DFT results

monoclinic ordered WS0.75SeTe0.25 (Cm, no. 8) / r2SCAN+D3(BJ) / harmonic average of the effective mass of holes over crystal directions 0.844 m₀
trigonal ordered AlTe0.5Se0.5 (P3m1, no. 156) / DFT-LDA / harmonic average of the effective mass of holes over crystal directions 0.302 m₀
matlockite-type BaFI (P4/nmm), +1.6% uniaxial strain along [100] / mBJ (remark: doubtful) / harmonic average of the effective mass of holes over crystal directions 1.181 m₀
In5GaTe2Se4, two-dimensional crystal, biaxially strained in plane by -3% / GGA-PBEsol / harmonic average of the effective mass of holes over crystal directions 0.215 m₀ / elastic strain energy 15.82 meV atom⁻¹ / mean normal membrane stress (tension positive) -2.341 N/m
cubic SrTiO3 / GGA-PBEsol (remark: doubtful) / harmonic average of the effective mass of holes over crystal directions 1.122 m₀
monoclinic Y2GeSiO7 (Cm, no. 8), under biaxial strain of -1% in the (001) plane / WC / harmonic average of the effective mass of holes over crystal directions 3.140 m₀
orthorhombic Sn2BiNbO6 (Amm2, no. 38) / AM05 (remark: doubtful) / harmonic average of the effective mass of holes over crystal directions 0.833 m₀
monoclinic ordered Ga0.75Al0.25P (Cm, no. 8), under biaxial strain of +3% in the (001) plane / WC / harmonic average of the effective mass of holes over crystal directions 0.226 m₀
hexagonal Mg4AsCl5 (P-62m, no. 189) / vdW-DF-cx (remark: doubtful) / harmonic average of the effective mass of holes over crystal directions 3.760 m₀
orthorhombic YNbO4 (Cmmm, no. 65), at 2.5 GPa / GGA-PBEsol / harmonic average of the effective mass of holes over crystal directions 2.134 m₀
cubic Zr3SiO8 (P-43m, no. 215), under uniaxial strain of +1.2% in the [110] direction / GGA-PBEsol (remark: doubtful) / harmonic average of the effective mass of holes over crystal directions 2.754 m₀
tetragonal Ga6P5As (P-4m2, no. 115) / GLLB-SC / harmonic average of the effective mass of holes over crystal directions 0.227 m₀
monoclinic ordered Hg0.125Zn0.875Se0.125Te0.875 (Pm, no. 6), under uniaxial strain of -2% in the [001] direction / GGA-PBE / harmonic average of the effective mass of holes over crystal directions 0.192 m₀ / elastic strain energy 2.942 meV atom⁻¹ / uniaxial stress (+ tensile, − compressive) -1.529 GPa
monoclinic ordered Hf0.5Ti0.5Cl4 (P2, no. 3) / r²SCAN (remark: doubtful) / harmonic average of the effective mass of holes over crystal directions 1.986 m₀
rhombohedral LaSb5O12 (R-3m, no. 166), under biaxial strain of -2.4% in the (0001) plane / revPBE (remark: doubtful) / harmonic average of the effective mass of holes over crystal directions 1.742 m₀
wurtzite CdS / r²SCAN / harmonic average of the effective mass of holes over crystal directions 0.401 m₀ [experimental value: hole mass = 0.8 m_e (300 K)]
monoclinic Al2Ga2SiO8 (C2/m, no. 12), under uniaxial strain of +1.6% in the [100] direction / GGA-PBEsol (remark: doubtful) / harmonic average of the effective mass of holes over crystal directions 3.040 m₀
monoclinic Pb2P2S7 (C2, no. 5), +1% strain along the [001] axis, no transverse cell relaxation / mBJ / harmonic average of the effective mass of holes over crystal directions 1.504 m₀
trigonal RbAu3Se2 (P-3m1, no. 164), +3.6% biaxial strain parallel to (0001), zero out-of-plane strain / LDA+SOC / harmonic average of the effective mass of holes over crystal directions 0.478 m₀
NaSb2NbO6 (P4mm), at 1 GPa / r2SCAN+rVV10 / harmonic average of the effective mass of holes over crystal directions 1.079 m₀
monoclinic ordered MoSe0.25S1.75 (Cm, no. 8), under biaxial strain of +2.25% in the (001) plane / PBE+D3(BJ) / harmonic average of the effective mass of holes over crystal directions 0.797 m₀ / elastic strain energy 6.800 meV atom⁻¹ / average in-plane normal stress (+ tensile, − compressive) 2.784 GPa
orthorhombic LaTaN2O (Fmmm, no. 69) / GGA-PBEsol / harmonic average of the effective mass of holes over crystal directions 0.295 m₀
monoclinic ordered Sc0.25Ga0.25Al0.5N (Pm, no. 6) / revPBE (remark: doubtful) / harmonic average of the effective mass of holes over crystal directions 1.545 m₀
tetragonal ScSi2TaO8 (I-4m2, no. 119) / optB86b-vdW / harmonic average of the effective mass of holes over crystal directions 2.574 m₀